First-principles data

Crystal; Space group; Theory; Result
K3LaNd2O6; C2/m; r²SCAN; formation energy from the elements -2.8 eV per atom
Cr2Ni5Rh; Immm; r²SCAN; density of states at the Fermi energy 1.19 per eV per atom